First-principles data

Q: What does r2SCAN on HSE06 geometries give for C on B's site next to interstitial H in BN (F-43m) (charge +1, spin 1/2, about C3v symmetry, nucleus: N with 1 C at 1.44 Å and 3 B at 1.57 to 1.62 Å, 1.44 Å from the atom with the most spin, mean of 3 alike) (remark: in a test radical the isotropic part was over 25% off the all-electron value)?
A: The isotropic ¹⁴N hfcc is -1.35 MHz and the dipolar hyperfine coupling T of ¹⁴N (A∥ = A_iso + 2T) is 2.44 MHz.

Task: estimate the r2SCAN on HSE06 geometries result for the Pd_{Al} defect in 2H-aluminum nitride (charge -1, spin 1, about Cs symmetry, nucleus: N with 3 Al at 1.84 to 1.85 Å and 1 Pd at 2.13 Å, 2.13 Å from the atom with the most spin, mean of 2 alike) (remark: in a test radical the isotropic part was over 25% off the all-electron value).
Answer: isotropic ¹⁴N hfcc 13.7 MHz and dipolar hyperfine coupling T of ¹⁴N (A∥ = A_iso + 2T) 5.14 MHz

Task: estimate the r2SCAN on HSE06 geometries result for the (Mn_{Ga}–F_{N}) defect complex in wurtzite gallium nitride (No. 186) (charge -1, spin 5/2, about C1 symmetry, nucleus: N with 3 Ga at 1.89 to 1.92 Å and 1 Mn at 2.09 Å, 2.09 Å from the atom with the most spin) (remark: in a test radical the isotropic part was over 25% off the all-electron value).
Answer: isotropic ¹⁴N hfcc 2.94 MHz and dipolar hyperfine coupling T of ¹⁴N (A∥ = A_iso + 2T) 0.48 MHz